Calculated properties

1. fresnoite-type Tl2V3O8: r2SCAN+U formation energy -2.1 eV per atom
2. Cr2TiSe4 [C2/m, No. 12]: DFT (r2SCAN) density 5.46 g/cm³, energy above competing phases -3 meV/atom, cohesive energy 4.12 eV/atom, states at Fermi level 0.11 per eV per atom
3. SrPdSn3 [I4mm, No. 107]: DFT (r2SCAN) formation energy -0.6 eV per atom
4. V4Mo3Al [P4/mmm]: DFT (r2SCAN) volume 14 Å³ per atom
5. TaAs [I41md]: DFT (r2SCAN) (remark: with most of the surface rearranged) elongation of the equilibrium shape 1, flatness of the equilibrium shape 1.02, mean surface energy of the equilibrium shape 1.963 J/m², formation energy of a 5 nm particle -0.367 eV per atom, sphericity of the equilibrium shape 0.95
6. BaDy2NiO5 [Immm, No. 71]: r2SCAN+U (remark: 4f moments left out) net magnetic moment 0.0 μB per atom
7. YCo3 [Cmcm, No. 63]: DFT (r2SCAN) energy of the cheapest swap of two unlike atoms 1.88 eV
8. Sr3Si2As4 [C2/c], neutral Si vacancy, Si-rich: DFT (r2SCAN) formation energy 2.4 eV
9. Zr5Bi(11-20) [P-62m, No. 189]: DFT (r2SCAN) surface energy 1.3 J/m²
10. CaSn2O3 [Pnma], scheme: MBD-FI, parts: layers: HSE06+TS (on r2SCAN+rVV10's structures) exfoliation energy in HSE06+TS 38.6 meV/Å²
11. CaRhAu(011) [Imma, No. 74]: DFT (r2SCAN) surface energy 1.1 J/m²
12. Pd3Bi2S2 [C2/m], (001) surface: PET-MAD adsorption energy of whole CO2 by a learned potential, which relaxed the structures -0.24 eV
13. LiYNi2Ge2 [P-3m1]: DFT (r2SCAN) bulk modulus 107 GPa
14. Mg16TiAl12 [I-43m]: DFT (r2SCAN) (remark: the magnetic order is undecided) largest atomic moment 0.88 μB, magnetisation 0.02 T, size of the spin polarisation at Fermi level 15 %, lead of parallel spins over the best other order 1 meV per magnetic atom
15. Ti3TlN(100) [Pm-3m, No. 221]: DFT (r2SCAN) adsorption energy of whole H2O in r2SCAN -0.73 eV
16. Cs6InAs3 [P21/m, No. 11]: DFT (r2SCAN) bulk modulus 15 GPa
17. HfTi2N [Cmmm, No. 65]: DFT (r2SCAN) elongation of the equilibrium shape 1.04, flatness of the equilibrium shape 1.07, share of the equilibrium shape on its main form of face 19 %, mean surface energy of the equilibrium shape 2.416 J/m², formation energy of a 5 nm particle -0.833 eV per atom, sphericity of the equilibrium shape 0.94
18. Ga2Al4O9 [P-3c1]: DD-r2SCANH with spin-orbit coupling calculated band gap 8.4 eV
19. CoSn2 [I4/mcm, No. 140]: r2SCAN+rVV10 density 9.16 g/cm³, energy above competing phases 54 meV/atom, cohesive energy 3.92 eV/atom, states at Fermi level 0.29 per eV per atom
20. TiSn9O20 [C2/m, No. 12]: DFT (r2SCAN) density 6.66 g/cm³, energy above competing phases 11 meV/atom, cohesive energy 4.99 eV/atom
21. Sr2FeAlO6 [Fm-3m, No. 225]: DFT (r2SCAN) density 5.49 g/cm³, energy above competing phases 10 meV/atom, cohesive energy 5.49 eV/atom
22. BaNpO3 [Pm-3m, No. 221]: DFT (r2SCAN) density 8.05 g/cm³, energy above competing phases 44 meV/atom, cohesive energy 6.37 eV/atom
23. ScHf2N2 [Immm, No. 71]: DFT (r2SCAN) shear modulus 113 GPa, Young's modulus 281 GPa
24. Zn2As2O7 [C2/c]: hybrid DFT (HSE06) calculated band gap 4.2 eV
25. Hf4AuC2N [R-3m, No. 166], Cu_i center: DFT (PBEsol) binding energy of one added Cu atom -0.67 eV, volume that one added Cu atom takes up 10.9 Å³, change of the cell's net moment with one Cu atom added 0.00 μB
26. Ra2CuScO4 [P4/mmm, No. 123]: DFT (r2SCAN) volume 18 Å³ per atom
27. AlZr6N3 [P21/m], (10-1) surface: DFT (r2SCAN) surface energy 1.8 J/m²
28. Rb2CaF4 [I4/mmm, No. 139]: r2SCAN+rVV10 formation energy -3.5 eV per atom
29. brownmillerite Sr2In2O5 [Ima2], N on O's site: r2SCAN, against HSE06's band edges defect's donor level, below the conduction-band bottom 1.79 eV, defect's acceptor level, above the valence-band top 1.38 eV, defect's deepest level, from the nearer band edge 0.93 eV, peak of the defect's emission 0.54 eV, defect's classical barrier to capture 0.09 eV
30. Cs2GeCl6 [Fm-3m, No. 225]: r2SCAN+rVV10 bulk modulus 16 GPa
31. Zr6Pd7Al16 [Fm-3m, No. 225]: DFT (PBEsol) net magnetic moment 0.0 μB per atom
32. Pb3GeO5(101) [P21, No. 4]: r2SCAN+rVV10 ionization potential 5.5 eV